Task: estimate the LDA+U result for BiBr2CuI2 [P2/m, #10] (at 4.5 GPa) (remark: doubtful).
Answer: hole mass (harmonic mean over directions) 0.623 m_e

Q: What does DFT-LDA give for GaInN4Sc2 [I-4m2, #119]?
A: The theoretical smallest direct gap is 1.555 eV.

Q: What does DFT (PBE) give for Hg5S2Se3 [I-4m2]?
A: The formation energy is -0.2 eV per atom.

Q: What does PET-MAD-S 1.6 (machine-learned potential) give for InN6Sc4Y [C2/m, #12] (remark: without LO-TO splitting)?
A: The highest zone-center phonon frequency is 617 cm⁻¹.

Q: What does r2SCAN meta-GGA give for BiBr12Cs4Nb [R-3m, #166] (remark: doubtful)?
A: The mean electron effective mass is 3.27 electron masses.

Task: estimate the DFT-LDA result for Ga2SeS [P3m1] (P3m1 order with 33% unlike pairs) (remark: doubtful: it includes the strain energy of another functional's geometry).
Answer: energy relative to the P-6m2 order with 33% unlike pairs 0.205 meV/atom

Q: What does DFT (PBE) give for C8GeSi7 [P3m1, #156] (-0.75% uniaxial strain along [0001])?
A: The mean transverse strain is 0.067 %.

Task: estimate the PBE+U result for LiMnO4Rh [Imma, #74] (-2% uniaxial strain along [100]).
Answer: net magnetic moment 0.4 μB per atom